Within r2SCAN meta-GGA, an O atom (bonded to 2 In and 1 Ga; to 3 In and 1 Ga without the defect; 2.95 Å from the defect) at an O vacancy (charge +2; the missing O was bonded to 1 In and 2 Ga; nearest metals Ga at 2.6 Å, In at 2.7 Å, In at 2.9 Å, Ga at 2.9 Å and Ga at 3.5 Å) in amorphous In-Ga-O with In:Ga = 2:1 (remark: not checked against measurements; a learned potential made the glass; includes a lasting rearrangement of the glass; without the cell's charged background, about 0.2 eV higher per unit of positive charge; with the core hole its sign may differ) is found to have an initial-state oxygen 1s core-electron binding energy minus its mean value in the film without defects of 0.04 eV and an O 1s BE shift (initial state only, same atom, defective minus pristine) of 0.09 eV.

An O atom (bonded to 2 In and 2 Ga; 3.43 Å from the defect) at interstitial H (charge -1; as a hydroxyl; nearest metals Ga at 2.5 Å, Ga at 2.6 Å, In at 2.7 Å, In at 3.2 Å and Ga at 3.2 Å) in amorphous In-Ga oxide (In:Ga = 1:2) was studied in r2SCAN meta-GGA (remark: not checked against measurements; a learned potential made the glass; metals trap two of the electrons, and in HSE06 such forms are almost never as stable as charge +1; without the cell's charged background, about 0.2 eV higher per unit of positive charge; with the core hole its sign may differ), where its initial-state oxygen 1s core-electron binding energy minus its mean value in the film without defects equals 0.41 eV and its O 1s BE shift (initial state only, same atom, defective minus pristine) equals -0.23 eV.

An O atom (bonded to 3 In and 1 Ga; 2.91 Å from the defect) at an O vacancy holding two H (charge 0; as two H on metals; the missing O was bonded to 3 In and 1 Ga; nearest metals Ga at 2.1 Å, In at 2.2 Å, In at 2.2 Å, In at 2.3 Å and In at 3.6 Å) in amorphous In-Ga oxide (In:Ga = 3:1) was studied in r2SCAN meta-GGA (remark: not checked against measurements; a learned potential made the glass; with the core hole its sign may differ), where its initial-state oxygen 1s core-electron binding energy minus its mean value in the film without defects equals -0.23 eV and its O 1s BE shift (initial state only, same atom, defective minus pristine) equals -0.05 eV.

Within r2SCAN meta-GGA, an O atom (bonded to 1 Ga and 3 Zn; 3.39 Å from the defect) at an O vacancy with one H 2.8 Å away (charge -1; as H on metal; the missing O was bonded to 3 Ga; the metals nearest to the vacant site are Ga at 1.5 Å, Ga at 1.6 Å, Ga at 2.5 Å, Zn at 3.3 Å and Zn at 3.7 Å) in amorphous Ga-Zn-O with Ga:Zn = 1:2 (remark: not checked against measurements; a learned potential made the glass; metals trap two of the electrons, and in HSE06 such forms are almost never as stable as charge +1; without the cell's charged background, about 0.2 eV higher per unit of positive charge; with the core hole its sign may differ) is found to have an initial-state oxygen 1s core-electron binding energy minus its mean value in the film without defects of 0.40 eV and an O 1s BE shift (initial state only, same atom, defective minus pristine) of 0.21 eV.